Simulation summary

formula & symmetry & system & method & remark & wavenumber of the lowest-lying optical phonon at the Brillouin zone centre (negative if imaginary) [cm-1] \\
\hline
tetragonal LaGdV$_{2}$O$_{6}$ & P4/mmm, #123 & - & CHGNet 0.3.0 (machine-learned potential) & not the ground state & -156.5 \\
orthorhombic BaSi & Cmcm, #63 & under 1.5 GPa pressure & DFT (PBE) & - & 75.44 \\